SCAN+rVV10 run on A15 Mo3Ge, Ta(Mo), 1 of 24 replaced (remark: doubtful: it includes the strain energy of another functional's geometry) finished: substitution energy = -0.40 eV
rVV10 run on SbTe (space group P-3m1, no. 164), P(Sb) (site 2 of 3), 1 of 24 replaced finished: substitution energy = 0.84 eV
HSE run on AlInNi2Pd2Ti2 (space group P-4m2, no. 115), Ag(Pd), 1 of 8 replaced (remark: doubtful: it includes the strain energy of another functional's geometry) finished: substitution energy = 1.75 eV
optB88-vdW run on A15 IrNb3, vanadium on the Ir site, 1 of 8 replaced (remark: doubtful: it includes the strain energy of another functional's geometry) finished: substitution energy = 1.57 eV
GGA-PBEsol run on scheelite-type zirconium germanate, Re(Ge), 1 of 8 replaced finished: substitution energy = 3.29 eV
r²SCAN run on ordered Hg0.4Zn0.6Se (space group Cm, no. 8), Ga(Zn) (site 1 of 3), 1 of 9 replaced (remark: doubtful) finished: substitution energy = 1.08 eV
SevenNet-l3i5 (machine-learned potential) run on manganese aluminum (space group P4/mmm, no. 123), In(Al), 1 of 16 replaced finished: substitution energy = 1.18 eV
MACE-MPA-0 (machine-learned potential) run on Heusler Co2MnGe, Ti(Co), 1 of 16 replaced finished: substitution energy = 0.04 eV
LDA run on ZnRh3Ca2 (space group R-3m, no. 166), Ga(Zn), 1 of 4 replaced (remark: doubtful: it includes the strain energy of another functional's geometry) finished: substitution energy = -0.82 eV
HSE run on GeSi3 (space group Pm), As substituting for Ge (next to 4 Si), 1 in 8 finished: substitution energy = 0.45 eV
r²SCAN run on Sr2Mg2SiGe (space group P4mm), Zn substituting for Mg, 1 in 8 finished: substitution energy = 0.35 eV
LDA run on PdSe2 (space group Pa-3), Ca substituting for Pd, 1 in 16 (remark: doubtful: it includes the strain energy of another functional's geometry) finished: substitution energy = -2.09 eV